First-principles data

cubic Cu<sub>2</sub>O (Pn-3m), H<sub>i</sub>, charge +1 by DFT (r2SCAN) (remark: such values missed their lab check, which had only other elements) -> initial-state Cu 2p binding-energy shift from the perfect crystal (one atom 1.4 Å from the defect's centre) 0.87 eV, initial-state Cu 2p binding-energy shift from the perfect crystal (one atom 2.6 Å from the defect's centre) 0.54 eV, initial-state Cu 2p binding-energy shift from the perfect crystal (mean over 2 atoms 2.7 Å from the defect's centre) 0.50 eV, initial-state Cu 2p binding-energy shift from the perfect crystal (mean over 2 atoms 3.0 Å from the defect's centre) 0.60 eV, initial-state Cu 2p binding-energy shift from the perfect crystal (one atom 3.1 Å from the defect's centre) 0.50 eV, initial-state Cu 2p binding-energy shift from the perfect crystal (mean over 2 atoms 3.2 Å from the defect's centre) 0.43 eV